Within DFT-r2SCAN, an In atom (bonded to 5 O at 2.06 to 2.29 Å) in low-density amorphous InGaZnO4 (5.24 g/cm³) (defect-free, quenched sample 3) (remark: such values missed their lab check, which had only other elements; a learned potential made the glass) is found to have a quadrupole coupling constant C_Q of ¹¹⁵In of -278 MHz and an asymmetry parameter of the nuclear quadrupole interaction of 0.89.